{"compound": "Y2Ni3ZnGe4", "space_group": "P-4m2", "method": "HISS", "density of states N(E) averaged over approximately E_F ± 0.4 eV [states/eV per atom]": 0.273}
{"compound": "Ti3Mn4Cr", "space_group": "Im-3m", "method": "optB88-vdW", "density of states N(E) averaged over approximately E_F ± 0.4 eV [states/eV per atom]": 0.798, "near-E_F spin polarization [%]": -20.51, "largest on-site spin moment [Bohr magnetons]": 0.544}